Simulation summary

tetragonal Sr2MnSnO6 [I4/m] was studied in DFT-r2SCAN, where its calculated minimum direct band gap equals 1.62 eV. Within DFT-PBEsol, orthorhombic Ca4LaSbTe4 [Immm] is found to have a calculated minimum direct band gap of 0.35 eV. Within DFT-HSE06, KCaBi [P4/nmm] is found to have a calculated minimum direct band gap of 1.65 eV. Within r²SCAN+rVV10, rhombohedral Ti6HCl12 [R-3] is found to have a calculated minimum direct band gap of 0.49 eV. trigonal SrMg2As2 [P-3m1] was studied in DFT-HSE06, where its calculated minimum direct band gap equals 2.38 eV. Within DFT-HSE06, tetragonal Mn4SnSe2 [I4/mmm] is found to have a calculated minimum direct band gap of 1.26 eV. Within r²SCAN+U, orthorhombic CsO2 (caesium superoxide) [Fmmm] is found to have a calculated minimum direct band gap of 0.30 eV. Within DFT-HSE06, Zn2TaN3 [Cmc21] is found to have a calculated minimum direct band gap of 3.57 eV. Ge2O3(OH)Cl [P1] was studied in DFT-HSE06, where its calculated minimum direct band gap equals 5.83 eV. Within DFT-HSE06, cubic Ba2AuBi [Fm-3m] is found to have a calculated minimum direct band gap of 1.16 eV. orthorhombic SrYCuS3 [Cmcm] was studied in DFT-HSE06, where its calculated minimum direct band gap equals 2.52 eV, its density ρ equals 4.26 g/cm³ and its E_compound − E_competing phases equals -49 meV atom⁻¹. monoclinic Ga2CrS4 [C2/m] was studied in r²SCAN+rVV10, where its calculated minimum direct band gap equals 0.26 eV.